Simulation summary

Q: What does G0W0 from r²SCAN give for Ga2GeS (I-42d)?
A: The computed G₀W₀ quasiparticle band gap is 1.70 eV.

Task: estimate the G0W0 from r²SCAN result for MgAlGeN3 (Cc, monoclinic).
Answer: computed G₀W₀ quasiparticle band gap 5.12 eV

Q: What does G0W0 from r²SCAN give for Ga5TiO9F (C2/m, monoclinic)?
A: The computed G₀W₀ quasiparticle band gap is 4.95 eV.

Task: estimate the G0W0 from r²SCAN result for Li4Zn2GaSbSe2S6 (C2, monoclinic).
Answer: computed G₀W₀ quasiparticle band gap 2.79 eV